DFT results

According to r²SCAN+rVV10, tetramethylethylenediamine adsorbed on α-cristobalite SiO2(101) with 4.9 single silanols per nm² (adsorbed without dissociation, 0.61/nm²) has an adsorbate charge state from Bader charge analysis (net charge, electron gain negative) of 0.20 e and a ΔE_vac on adsorption of -1.09 eV.
At the rev-vdW-DF2 level, atomic C adsorbed on Ru(0001) precovered with 3.9 CN per nm² (1.02 nm² cell) shows a sum of net atomic Bader charges over the adsorbate of -0.56 e, a work function change upon adsorption, ΔΦ of 0.11 eV and a harmonic ν_max of the adsorbate of 615 cm⁻¹.
At the r²SCAN+rVV10 level, AlMe3 adsorbed on fluorinated anatase TiO2(101), with 5.2 terminal F and 5.2 bridging F per nm² (coverage 0.86 per nm², intact) (remark: the gap nearly closes, so it's sensitive to the cell and method; at best metastable, as a reacted form is lower in r2SCAN+rVV10) shows an adsorbate charge state from Bader charge analysis (net charge, electron gain negative) of 0.96 e, a ΔE_vac on adsorption of -1.54 eV and an absolute value of the Hirshfeld magnetic moment on the adsorbate of 0.99 Bohr magnetons.
According to rev-vdW-DF2, CHCHCCHCHC on the (111) surface of nickel has a sum of net atomic Bader charges over the adsorbate of -1.11 e, a ΔΦ_ads at an area of 0.85 nm² per adsorbate of -0.79 eV and a harmonic ν_max of the adsorbate of 3002 cm⁻¹.
At the r²SCAN+rVV10 level, SiF4 on O-terminated TiN(111), with 1 ML O in the next-layer N sites and 1/3 of the O atoms capped by H (adsorbed without dissociation, 1.08/nm²) (remark: an idealized termination) shows an adsorbate charge state from Bader charge analysis (net charge, electron gain negative) of -0.02 e and an adsorption-induced work function change of 0.22 eV.
According to r²SCAN+rVV10, AlMe2Cl adsorbed on fluorinated α-Al2O3(0001), with 15.3 bridging F per nm² (adsorbed without dissociation, 0.73/nm²) has an adsorbate charge state from Bader charge analysis (net charge, electron gain negative) of 0.04 e and a ΔE_vac on adsorption of 0.14 eV.
According to rev-vdW-DF2, CH2NC on the (111) surface of molybdenum has a sum of net atomic Bader charges over the adsorbate of -1.48 e, a ΔΦ_ads at an area of 1.2 nm² per adsorbate of -0.10 eV and a harmonic ν_max of the adsorbate of 3015 cm⁻¹.
According to rev-vdW-DF2, Ir(hfac) adsorbed on Ir(211) (hfac: hexafluoroacetylacetonate) has a sum of net atomic Bader charges over the adsorbate of -0.66 e, a ΔΦ_ads at an area of 1.82 nm² per adsorbate of 0.21 eV and a harmonic ν_max of the adsorbate of 3052 cm⁻¹.
At the rev-vdW-DF2 level, CF3CO adsorbed on I-precovered Rh(111) with 4.0 I atoms per nm² (A = 1.01 nm²) shows a sum of net atomic Bader charges over the adsorbate of -0.45 e, a work function change upon adsorption, ΔΦ of 0.35 eV and a harmonic ν_max of the adsorbate of 1412 cm⁻¹.
According to rev-vdW-DF2, CCCHCO on the (111) surface of copper has a sum of net atomic Bader charges over the adsorbate of -1.14 e, a ΔΦ_ads at an area of 0.9 nm² per adsorbate of 0.04 eV and a harmonic ν_max of the adsorbate of 3032 cm⁻¹.
According to rev-vdW-DF2, SiBrCl2 adsorbate on the silicon-terminated (112) face of tetragonal-phase MoSi2 has a sum of net atomic Bader charges over the adsorbate of -0.30 e, a ΔΦ_ads at an area of 1.24 nm² per adsorbate of 0.43 eV and a harmonic ν_max of the adsorbate of 533 cm⁻¹.
According to r²SCAN+rVV10, MgCp2 adsorbed on bare W(110) (coverage 0.88 per nm², intact) (remark: partly dissociated, with a bond stretched by over 18%) has an adsorbate charge state from Bader charge analysis (net charge, electron gain negative) of -0.96 e and an adsorption-induced work function change of -1.44 eV.